Computed values

According to WC, zinc-blende SiGe (F4̄3m) has a computed band gap of 0.46 eV. Experimentally, Si0.5Ge0.5 (alloy, amorphous) has an optical gap of 1.43 eV (film, hydrogenated a-Si,Ge:H, about 50 at.% Ge, magnetron sputtered, Tauc plot).

According to PBEsol+D3, Sb (antimony) (I4₁/amd) has a computed band gap of 0.00 eV. Experimentally, Sb (amorphous) has a band gap of 0.1 eV.

At the GW (G₀W₀@PBE) level, rock-salt sodium bromide (Fm3̄m) shows a computed band gap of 6.75 eV. When it is measured, the band gap is 7.7 eV (single crystal).

According to PBE+D3, SnO₂ (tin dioxide) (P6₃mc) (+4.5% biaxial strain in the (0001) plane, other dimensions held) has a computed band gap of 0.39 eV. Experimentally, unstrained SnO2 (tetragonal, P42/mnm) has a band gap of 3.6 eV.